Crystal  Symmetry  Case  Theory  ΔE$_f$ [eV/atom]
TaMo$_5$  C2/m, #12  -  r2SCAN+rVV10  -0.10
ZnAlAsSe  Cc  -  r2SCAN+rVV10  -0.69
ordered ZnTe$_{0.25}$Se$_{0.75}$  R3m, #160  -  r2SCAN+rVV10  -0.73
Na$_3$Nb$_4$O$_{12}$  P1, #1  -  r²SCAN  -2.62
BiInTa$_2$O$_8$  P2/c, #13  -  r2SCAN+rVV10  -2.57
Mg$_2$NiTa$_2$O$_8$  C2/m, #12  -  r²SCAN  -2.75
Li$_2$SnSe$_3$  Cc, #9  -  r2SCANh  -0.99
ordered Mg$_{0.6}$Hg$_{0.4}$Se  I-4m2, #119  -  r²SCAN  -0.97
FeGa  Pm-3m, #221  no spin  r²SCAN  0.23
HfZr2N  Immm  -  r²SCAN  -1.02
Fe2WO6  P42/mnm  -  r2SCAN+U  -1.91
thallium tetrafluoroaluminate  P4/mmm, #123  -  r2SCAN+rVV10  -3.30